At the rev-vdW-DF2 level, a 3-layer stack of α-In2Se3-type Ga2Se3 (fourfold side up) in AcBbA BaCcB CbAaC stacking (sites lettered from the bottom, anions in capitals) (remark: not checked against measurements; rough, as the gap is nearly or fully closed) shows an atom-averaged electrostatic potential of layer 2 minus that of layer 1 (counting from the bottom) of 481.5 mV and an atom-averaged electrostatic potential of layer 3 minus that of layer 2 (counting from the bottom) of 547.0 mV.
According to optB86b-vdW, a GaS multilayer of 4 layers with stacking sequence AbbA, CaaC, AbbA, BccB (stacking sequence read from the bottom up, capital letters denote anions) (remark: not checked against measurements) has an atom-averaged electrostatic potential of layer 2 minus that of layer 1 (counting from the bottom) of 23.2 mV, an atom-averaged electrostatic potential of layer 3 minus that of layer 2 (counting from the bottom) of -16.0 mV and an atom-averaged electrostatic potential of layer 4 minus that of layer 3 (counting from the bottom) of -23.3 mV.